Simulation summary

DFT (PBEsol) predicts that Ti4C2SSe [P-6m2] has a ρ(300 K) of 16.9 micro-ohm cm. DFT (r2SCAN) predicts that Ti3WZn2 [P4/mmm] has a ρ(300 K) of 37.4 micro-ohm cm. DFT (PBEsol) predicts that Cu3Al [R-3m] has a ρ(300 K) of 4.7 micro-ohm cm. DFT (r2SCAN) predicts that Mo2H [I4_1/amd] (on the lattice of V2H) has a ρ(300 K) of 42.0 micro-ohm cm. DFT (r2SCAN) predicts that FeSi-type AuBe has a ρ(300 K) of 24.5 micro-ohm cm. DFT (r2SCAN) gives Zr2TiN [Immm] a ρ(300 K) of 35.1 micro-ohm cm. DFT (r2SCAN) gives HfZrSnC [P-6m2] a ρ(300 K) of 18.9 micro-ohm cm. DFT (r2SCAN) gives Pd5Zn2Cu [I4/mmm] a ρ(300 K) of 8.6 micro-ohm cm. DFT (PBEsol) gives MgHf2Zn [P4mm] (remark: doubtful) a ρ(300 K) of 50.4 micro-ohm cm. DFT (r2SCAN) gives HfZrTa2Si2 [Fmm2] a ρ(300 K) of 27.1 micro-ohm cm. DFT (PBEsol) predicts that ScTaB4 [P6/mmm] has a ρ(300 K) of 7.6 micro-ohm cm. DFT (r2SCAN) gives Ca3PdAg2 [P4/mmm] a ρ(300 K) of 12.5 micro-ohm cm. DFT (PBEsol) predicts that Zr3C2 [C2/m] (on the lattice of Ti3C2) has a ρ(300 K) of 25.2 micro-ohm cm. DFT (r2SCAN) predicts that MoTi4C5 [I4/m] has a ρ(300 K) of 41.2 micro-ohm cm. DFT (PBEsol) gives HfCuGa [P-6m2] a ρ(300 K) of 23.2 micro-ohm cm. DFT (r2SCAN) predicts that YScB4 [Pmma] (2 + 2 superlattice) has a ρ(300 K) of 14.2 micro-ohm cm. DFT (r2SCAN) predicts that Ti2CAs [P6_3/mmc] has a ρ(300 K) of 42.0 micro-ohm cm. DFT (PBEsol) predicts that Mg3Ir2RhSn3 [P-62m] has a ρ(300 K) of 22.6 micro-ohm cm. DFT (PBEsol) predicts that Ti3Nb [Cmcm] (remark: doubtful) has a ρ(300 K) of 109.5 micro-ohm cm. DFT (PBEsol) gives YZrN2 [R-3m] a ρ(300 K) of 12.2 micro-ohm cm. DFT (r2SCAN) predicts that YMgPd6 [P4/mmm] has a ρ(300 K) of 18.4 micro-ohm cm. DFT (r2SCAN) predicts that NiCuAl [Imm2] (on the lattice of PtCuAl) has a ρ(300 K) of 10.1 micro-ohm cm. DFT (PBEsol) predicts that LuZr3 [P-6m2] has a ρ(300 K) of 69.6 micro-ohm cm. DFT (r2SCAN) predicts that Sc2ZrN3 [Immm] has a ρ(300 K) of 11.3 micro-ohm cm.